Simulation summary

Formula & System & Theory & Remark & Result \\
\hline
polar o-HfO$_2$ with 9.38% of the cations replaced by Ti & mechanically free, single SQS configuration Hf$_{29}$Ti$_3$O$_{64}$, uniform polarization flip, spacer layers turn polar and polar layers turn into spacers & r²SCAN+rVV10 & not checked against measurements & transition-state energy for polarization switching, relative to the initial polar state 58.6 meV per formula unit; E$_{reversed}$ − E$_{initial}$ (dopants fixed in place) 0.1 meV per formula unit; P$_s$ = ΔP/2 along the c axis 52.5 μC/cm2 \\
wurtzite Al0.67Sc0.33N with Ga on 8.33% of the cation sites & (0001) film at +2% biaxial strain, one quasi-random Al28Sc16Ga4N48 cell, uniform polarization reversal through the layered hexagonal structure & HSE06 on r²SCAN+rVV10 geometries & not checked against measurements & transition-state energy for polarization switching, relative to the initial polar state 130.9 meV per formula unit \\
polar orthorhombic (Pca21) HfO2 with Mn on 9.38% of the cation sites and compensating vacancies on 4.69% of the O sites & stress-free, one quasi-random Hf29Mn3O61 cell, uniform polarization reversal with the polar and spacer layers swapping roles & DFT (r2SCAN) & not checked against measurements; the polar phase is strongly distorted & transition-state energy for polarization switching, relative to the initial polar state 53.2 meV per formula unit; E$_{reversed}$ − E$_{initial}$ (dopants fixed in place) 49.3 meV per formula unit; P$_s$ = ΔP/2 along the c axis 37.2 μC/cm2 \\
polar o-HfO$_2$ with 6.25% of the cations replaced by Ce & (111) film, in-plane biaxial strain +3%, a single quasi-random Hf$_{30}$Ce$_2$O$_{64}$ configuration, best (lowest) unconstrained path found for reversing P in 32 f.u. & r²SCAN+rVV10 & not checked against measurements & transition-state energy for polarization switching, relative to the initial polar state 23.1 meV per formula unit \\
germanium-doped wurtzite GaN (6.25% of the cation sites) with 2.08% compensating cation vacancies & σ = 0, Ga$_{44}$Ge$_3$N$_{48}$ SQS (one configuration), homogeneous P reversal, wurtzite → h-BN-like → inverted wurtzite & HSE06 on r²SCAN+rVV10 geometries & not checked against measurements & transition-state energy for polarization switching, relative to the initial polar state 452.3 meV per formula unit \\
wurtzite-structure Al$_{0.75}$Sc$_{0.25}$N with 8.33% of its cation sites occupied by Y & film orientation (0001), biaxial strain +2%, one Al$_{32}$Sc$_{12}$Y$_4$N$_{48}$ SQS, switching path: uniform, via layered hexagonal & DFT (LDA) & not checked against measurements & transition-state energy for polarization switching, relative to the initial polar state 115.8 meV per formula unit; E$_{reversed}$ − E$_{initial}$ (dopants fixed in place) 13.0 meV per formula unit \\
polar orthorhombic (Pca21) HfO2 with La on 12.5% of the cation sites and compensating vacancies on 3.12% of the O sites & stress-free, one quasi-random Hf28La4O62 cell, lowest unconstrained path found for polarization reversal in 32 formula units & DFT (PBEsol) & not checked against measurements & transition-state energy for polarization switching, relative to the initial polar state 84.5 meV per formula unit \\
polar orthorhombic (Pca21) Hf$_{0.5}$Zr$_{0.5}$O$_2$ & (001) film, +1% biaxial strain, Hf$_{16}$Zr$_{16}$O$_{64}$ SQS cell, homogeneous polarization switching via the tetragonal phase & DFT (r2SCAN) & not checked against measurements & transition-state energy for polarization switching, relative to the initial polar state 60.7 meV per formula unit; P$_s$ = ΔP/2 along the c axis 48.0 μC/cm2 \\
Hf$_{0.25}$Zr$_{0.75}$O$_2$ in the polar orthorhombic phase (space group Pca2_1, No. 29) with uncompensated V_O on 1.56% of O sites & zero external stress, single Zr$_{24}$Hf$_8$O$_{63}$ SQS cell, lowest-lying free (unconstrained) switching path found, 32-f.u. cell & DFT (LDA) & not checked against measurements; a path that begins at a vacancy wasn't tried & transition-state energy for polarization switching, relative to the initial polar state 44.1 meV per formula unit \\
ZrO$_2$ in the polar orthorhombic Pca2_1 structure with Al replacing 3.12% and Gd replacing 3.12% of the cations, charge-balanced by vacancies on 1.56% of the O sites & mechanically free, single SQS configuration Zr$_{30}$AlGdO$_{63}$, uniform polarization flip, spacer layers turn polar and polar layers turn into spacers & r²SCAN+rVV10 & not checked against measurements & transition-state energy for polarization switching, relative to the initial polar state 25.7 meV per formula unit; E$_{reversed}$ − E$_{initial}$ (dopants fixed in place) 21.8 meV per formula unit; P$_s$ = ΔP/2 along the c axis 44.1 μC/cm2 \\
wurtzite AlN with Ca on 8.33% of the cation sites and Si on 8.33% of the cation sites & (0001) film at -2% biaxial strain, one quasi-random Al40Ca4Si4N48 cell, lowest unconstrained path found for polarization reversal in 48 formula units & r²SCAN+rVV10 & not checked against measurements & transition-state energy for polarization switching, relative to the initial polar state 88.1 meV per formula unit \\
polar orthorhombic (Pca21) HfO2 with Bi on 12.5% of the cation sites and compensating vacancies on 3.12% of the O sites & stress-free, one quasi-random Hf28Bi4O62 cell, uniform polarization reversal with the polar and spacer layers swapping roles & DFT (r2SCAN) & not checked against measurements & transition-state energy for polarization switching, relative to the initial polar state 42.1 meV per formula unit; E$_{reversed}$ − E$_{initial}$ (dopants fixed in place) 28.1 meV per formula unit; P$_s$ = ΔP/2 along the c axis 37.9 μC/cm2 \\
polar orthorhombic (Pca21) HfO2 with uncompensated vacancies on 1.56% of the O sites & (001) film at -2% biaxial strain, Hf32O63 cell, uniform polarization reversal with the polar and spacer layers swapping roles & HSE06 on r²SCAN+rVV10 geometries & not checked against measurements & transition-state energy for polarization switching, relative to the initial polar state 78.3 meV per formula unit \\
polar orthorhombic (Pca21) Hf$_{0.5}$Zr$_{0.5}$O$_2$ with Gd on 6.25% of the cation sites and compensating vacancies on 1.56% of the O sites & fully relaxed, one Hf$_{15}$Zr$_{15}$Gd$_2$O$_{63}$ SQS, uniform shift-across (SA) switching path through Pbcm, O passing through the cation planes & DFT (PBEsol) & not checked against measurements & transition-state energy for polarization switching, relative to the initial polar state 144.6 meV per formula unit; E$_{reversed}$ − E$_{initial}$ (dopants fixed in place) 3.7 meV per formula unit; P$_s$ = ΔP/2 along the c axis 66.1 μC/cm2 \\
polar orthorhombic (Pca21) Hf$_{0.5}$Zr$_{0.5}$O$_2$ with Ca on 3.12% of the cation sites and compensating vacancies on 1.56% of the O sites & (111) film, in-plane biaxial strain 0%, a single quasi-random Zr$_{16}$Hf$_{15}$CaO$_{63}$ configuration, best (lowest) unconstrained path found for reversing P in 32 f.u. & DFT (PBEsol) & not checked against measurements & transition-state energy for polarization switching, relative to the initial polar state 42.3 meV per formula unit \\
polar orthorhombic (Pca21) ZrO2 with Y on 3.12% of the cation sites, Sc on 3.12% of the cation sites and compensating vacancies on 1.56% of the O sites & stress-free, one quasi-random Zr30YScO63 cell, uniform polarization reversal with oxygen crossing the cation planes, through Pbcm & r²SCAN+rVV10 & not checked against measurements & transition-state energy for polarization switching, relative to the initial polar state 133.0 meV per formula unit; E$_{reversed}$ − E$_{initial}$ (dopants fixed in place) 2.3 meV per formula unit; P$_s$ = ΔP/2 along the c axis 66.3 μC/cm2 \\
polar orthorhombic (Pca21) HfO$_2$ with Ca on 3.12% of the cation sites and compensating vacancies on 1.56% of the O sites & (111) film, 0% biaxial strain, Hf$_{31}$CaO$_{63}$ SQS cell, homogeneous polarization switching via the tetragonal phase & DFT (LDA) & not checked against measurements & transition-state energy for polarization switching, relative to the initial polar state 61.2 meV per formula unit; E$_{reversed}$ − E$_{initial}$ (dopants fixed in place) 16.2 meV per formula unit; P$_s$ = ΔP/2 along the c axis 52.1 μC/cm2 \\
wurtzite-structure Al$_{0.67}$Sc$_{0.33}$N with 2.08% of its cation sites occupied by In & σ = 0, Al$_{31}$Sc$_{16}$InN$_{48}$ SQS (one configuration), homogeneous P reversal, wurtzite → h-BN-like → inverted wurtzite & DFT (LDA) & not checked against measurements & transition-state energy for polarization switching, relative to the initial polar state 51.9 meV per formula unit; E$_{reversed}$ − E$_{initial}$ (dopants fixed in place) 5.7 meV per formula unit; P$_s$ = ΔP/2 along the c axis 109.4 μC/cm2 \\
wurtzite-structure GaN with 16.7% of its cation sites occupied by Lu & film orientation (0001), biaxial strain -2%, one Ga$_{40}$Lu$_8$N$_{48}$ SQS, switching path: uniform, via layered hexagonal & DFT (LDA) & not checked against measurements & transition-state energy for polarization switching, relative to the initial polar state 554.4 meV per formula unit; E$_{reversed}$ − E$_{initial}$ (dopants fixed in place) 2.2 meV per formula unit; P$_s$ = ΔP/2 along the c axis 134.9 μC/cm2 \\
Hf$_{0.5}$Zr$_{0.5}$O$_2$ in the polar orthorhombic Pca2_1 structure with Y replacing 6.25% and Ce replacing 3.12% of the cations, charge-balanced by vacancies on 1.56% of the O sites & zero external stress, single Zr$_{15}$Hf$_{14}$Y$_2$CeO$_{63}$ SQS cell, lowest-lying free (unconstrained) switching path found, 32-f.u. cell & r²SCAN+rVV10 & not checked against measurements & transition-state energy for polarization switching, relative to the initial polar state 35.5 meV per formula unit \\
polar o-HfO$_2$ with 25% of the cations replaced by Sn & fully relaxed, one Hf$_{24}$Sn$_8$O$_{64}$ SQS, uniform shift-across (SA) switching path through Pbcm, O passing through the cation planes & HSE06 on r²SCAN+rVV10 geometries & not checked against measurements & transition-state energy for polarization switching, relative to the initial polar state 201.4 meV per formula unit \\
polar o-HfO$_2$ with 18.8% of the cations replaced by Sn & mechanically free, single SQS configuration Hf$_{26}$Sn$_6$O$_{64}$, uniform polarization flip, spacer layers turn polar and polar layers turn into spacers & r²SCAN+rVV10 & not checked against measurements & transition-state energy for polarization switching, relative to the initial polar state 27.9 meV per formula unit; E$_{reversed}$ − E$_{initial}$ (dopants fixed in place) -2.5 meV per formula unit; P$_s$ = ΔP/2 along the c axis 46.5 μC/cm2 \\
wurtzite-structure AlN with 12.5% of its cation sites occupied by B & σ = 0, Al$_{42}$B$_6$N$_{48}$ SQS (one configuration), homogeneous P reversal, wurtzite → h-BN-like → inverted wurtzite & DFT (LDA) & not checked against measurements & transition-state energy for polarization switching, relative to the initial polar state 273.8 meV per formula unit; E$_{reversed}$ − E$_{initial}$ (dopants fixed in place) 0.0 meV per formula unit \\
Hf$_{0.75}$Zr$_{0.25}$O$_2$ in the polar orthorhombic phase (space group Pca2_1, No. 29) with uncompensated V_O on 3.12% of O sites & stress-free, single Hf$_{24}$Zr$_8$O$_{62}$ special quasirandom structure, collective polarization reversal through the nonpolar tetragonal intermediate & DFT (PBEsol) & not checked against measurements; the band's highest image may be no saddle & transition-state energy for polarization switching, relative to the initial polar state 66.8 meV per formula unit \\